- (101) Al6Fe surface (Cmcm), treated as non-magnetic: DFT-r2SCAN γ_surf 1.28 J/m^2
- AuPb (P63/mmc), (11-22) surface: DFT-r2SCAN γ_surf 0.58 J/m^2
- (101) AuHgSeF surface (P2_1/m): DFT-r2SCAN γ_surf 0.16 J/m^2
- (001) Zr3MgLa2Sr2O12 surface (P1): DFT-r2SCAN γ_surf 1.26 J/m^2